- Cu(111) (clean surface), RuO4 adsorbed on a full inhibitor layer of pyrrole (bound by pyrrole → C4H4N* + ½ H2; 4.0 per nm²), 1.48 nm² supercell: transition-state theory on optB88-vdW//r2SCAN+rVV10 (remark: not checked against measurements; with estimated vibrations) activation energy for molecular desorption from the Arrhenius equation at 250 °C 2.50 eV, log10 of the molecular desorption rate constant in s⁻¹ at 150 °C -12.8, log10 of the molecular desorption rate constant in s⁻¹ at 250 °C -7.1, log10 of the molecular desorption rate constant in s⁻¹ at 350 °C -3.2
- a-Si3N4 surface at coverages of 4.3 nm⁻² for NH2 and 4.3 nm⁻² for NH, C atom (in C6MoO6; bonded to O and Mo, and to N of the surface) of reacted Mo(CO)6 (turned into C6H2MoNO6 (with NH2 from the slab, on Si)), coverage = 0.86/nm2: r2SCAN on r2SCAN+rVV10 geometries (remark: one small patch, and a learned potential made the glass; the surface is metastable, as it has a lower form; other products may be lower; less sure, as electrons probably drifted into a level that the hole pulls down) Q_Bader of C (final state, incl. core-hole charge) 0.11 e, number of electrons gained by the adsorbate on core-hole formation from Bader analysis, which overestimates the charge transfer 0.87